Q: What does MACE-MPA-0 (machine-learned potential) give for ordered Ta0.5Nb0.5Mo4 (Cmmm) ((001)-plane biaxial strain: +1%)?
A: The energy relative to the unstrained cell is 4.033 meV/atom and the mean in-plane stress, positive in tension is 3.939 GPa.

Task: estimate the DFT (r2SCAN) result for zircon-type lutetium orthovanadate (+2.4% equibiaxial strain in (001), other strain components zero).
Answer: energy relative to the unstrained cell 13.78 meV/atom and mean in-plane stress, positive in tension 6.685 GPa

Q: What does GFN1-xTB (tight binding) give for GaAl2PAs2 (I-4m2) (+2% strain applied along the [001] axis)?
A: The energy relative to the unstrained cell is 1.604 meV/atom and the uniaxial stress, positive in tension is 1.194 GPa.

Q: What does DFT (PBEsol) give for SnZrCl6 (R-3) (-0.8% uniaxial strain along [0001])?
A: The energy relative to the unstrained cell is 0.119 meV/atom and the uniaxial stress, positive in tension is -0.175 GPa.

Task: estimate the r2SCAN+D3(BJ) result for ordered Si0.5Ge0.5Cl2 (Pmn2_1) (+3% equibiaxial strain in (100), other strain components zero).
Answer: energy relative to the unstrained cell 2.427 meV/atom and mean in-plane stress, positive in tension 0.413 GPa

Task: estimate the DFT (LDA) result for In2GaTe2Se (P-3m1) ((11-20)-plane biaxial strain: +1.5%).
Answer: energy relative to the unstrained cell 2.845 meV/atom and mean in-plane stress, positive in tension 1.339 GPa

Q: What does DFT (r2SCAN) give for In5NP3As (Imm2) (-1% uniaxial strain along [100])?
A: The energy relative to the unstrained cell is 0.726 meV/atom and the uniaxial stress, positive in tension is -0.979 GPa.

Task: estimate the PET-OMat-S (machine-learned potential) result for wurtzite AlP (P63mc) (-1% biaxial strain in the (0001) plane).
Answer: energy relative to the unstrained cell 2.551 meV/atom and mean in-plane stress, positive in tension -1.973 GPa

Q: What does DFT (LDA) give for LiAgGa2S4 (I-42m) ((001)-plane biaxial strain: +1.2%)?
A: The energy relative to the unstrained cell is 1.504 meV/atom and the mean in-plane stress, positive in tension is 1.004 GPa.

Task: estimate the PBEsol+D3(BJ) result for α-cadmium diphosphide (-1% strain applied along the [010] axis).
Answer: energy relative to the unstrained cell 0.433 meV/atom and uniaxial stress, positive in tension -0.567 GPa

Task: estimate the DFT (LDA) result for GaSb (gallium antimonide) ((110)-plane biaxial strain: +1.5%).
Answer: energy relative to the unstrained cell 4.451 meV/atom and mean in-plane stress, positive in tension 1.681 GPa

Task: estimate the MACE-MPA-0 (machine-learned potential) result for Pb2Sn2S3Se (R-3m) (-4.5% uniaxial strain along [0001], other dimensions held).
Answer: energy relative to the unstrained cell 11.14 meV/atom and uniaxial stress, positive in tension -2.966 GPa

Task: estimate the rVV10 result for Bi4Sb2S3 (P-3m1) (+2.25% biaxial strain in the (0001) plane).
Answer: energy relative to the unstrained cell 7.781 meV/atom and mean in-plane stress, positive in tension 1.819 GPa

Task: estimate the optB86b-vdW result for Sb2S2Te (R-3m) ((0001)-plane biaxial strain: +0.75%).
Answer: energy relative to the unstrained cell 0.776 meV/atom and mean in-plane stress, positive in tension 0.633 GPa

Q: What does MACE-MPA-0 (machine-learned potential) give for Sr2N2Cl (C2/c) ((001)-plane biaxial strain: -2%)?
A: The energy relative to the unstrained cell is 5.008 meV/atom and the mean in-plane stress, positive in tension is -2.030 GPa.

Task: estimate the DFT (PBEsol) result for ScBiO3 (Cc) ((100)-plane biaxial strain: -1.5%).
Answer: energy relative to the unstrained cell 3.712 meV/atom and mean in-plane stress, positive in tension -3.013 GPa

Q: What does DFT (LDA) give for HfRhNiCu (Pmmm) (+1.6% biaxial strain in the (001) plane) (remark: doubtful)?
A: The energy relative to the unstrained cell is 6.490 meV/atom.

Task: estimate the DFT (PBEsol) result for PbSnSSe (R3m) (+0.8% uniaxial strain along [1-100]).
Answer: energy relative to the unstrained cell 0.312 meV/atom and uniaxial stress, positive in tension 0.483 GPa

Q: What does SevenNet-l3i5 (machine-learned potential) give for TiSiC2 (R3m) (+2% equibiaxial strain in (0001), other strain components zero)?
A: The energy relative to the unstrained cell is 11.44 meV/atom and the mean in-plane stress, positive in tension is 7.585 GPa.

Task: estimate the DFT (r2SCAN) result for ordered Mg0.5Zn0.5S (P3m1) ((0001)-plane biaxial strain: -1.2%).
Answer: energy relative to the unstrained cell 2.617 meV/atom and mean in-plane stress, positive in tension -1.589 GPa

Q: What does MACE-MPA-0 (machine-learned potential) give for K2CaCl4 (C2/m) ((010)-plane biaxial strain: +1%)?
A: The energy relative to the unstrained cell is 0.565 meV/atom and the mean in-plane stress, positive in tension is 0.287 GPa.

Task: estimate the r2SCAN+rVV10+SOC result for ordered SnS1.5Te0.5 (P-3m1) ((0001)-plane biaxial strain: -0.5%).
Answer: energy relative to the unstrained cell 0.553 meV/atom and mean in-plane stress, positive in tension -0.687 GPa

Task: estimate the PET-OMAD-S (machine-learned potential) result for CaCdCu4O6 (Pmm2) (+1.5% biaxial strain in the (100) plane).
Answer: energy relative to the unstrained cell 1.600 meV/atom and mean in-plane stress, positive in tension 1.393 GPa

Task: estimate the optPBE-vdW result for orthorhombic SrCuO2 ((010)-plane biaxial strain: -3%).
Answer: energy relative to the unstrained cell 13.46 meV/atom and mean in-plane stress, positive in tension -4.846 GPa